Q: What does PBEsol give for the (0001) surface of Hf2Bi in P63/mmc?
A: The surface energy is 1.08 J/m2.

Task: estimate the r2SCAN+rVV10 result for the (103) face of CrB$_2$O$_6$ in I-42m (spin polarization neglected) (remark: may be polar).
Answer: surface energy 0.42 J/m2